The (110) surface of MgAu8Al2 (space group C2/m) (7.7 Å film) was studied in DFT (r2SCAN) (remark: doubtful: it includes the strain energy of another functional's geometry), where its surface energy per unit area equals 0.98 J/m^2.
Within DFT-PBEsol, a (311) slab of PtGe$_{2}$ (space group #225) (t$_{film}$ = 9.0 Å) is found to have a surface energy per unit area of 1.04 J/m^2.
A (110) slab of YZn$_{4}$Ga$_{2}$ (space group #65) (t$_{film}$ = 11.6 Å) was studied in PET-MAD-S 1.6 (machine-learned potential), where its surface energy per unit area equals 1.25 J/m^2.
A (110) slab of TaRu$_{5}$Si$_{4}$ (space group #123) (t$_{film}$ = 4.1 Å) was studied in hybrid DFT (HSE06) (remark: doubtful: it includes the strain energy of another functional's geometry), where its surface energy per unit area equals 2.28 J/m^2.
A (100) slab of BaNiAuP (space group #129) (t$_{film}$ = 3.9 Å) was studied in PET-OMat-S (machine-learned potential), where its surface energy per unit area equals 0.60 J/m^2.
A (001) slab of LiBeN (space group #14) (t$_{film}$ = 11.8 Å) was studied in r²SCAN+D3(BJ)-ATM, where its surface energy per unit area equals 2.90 J/m^2.
A (11$\bar{2}$0) slab of ZrTa$_{2}$NbN$_{4}$ (space group #187) (t$_{film}$ = 6.0 Å) was studied in HISS (remark: doubtful: it includes the strain energy of another functional's geometry), where its surface energy per unit area equals 2.75 J/m^2.
A (110) slab of Ca$_{2}$Cr$_{3}$O$_{8}$ (space group #12) (t$_{film}$ = 5.1 Å) was studied in hybrid DFT (HSE06) (remark: doubtful: it includes the strain energy of another functional's geometry), where its surface energy per unit area equals 0.64 J/m^2.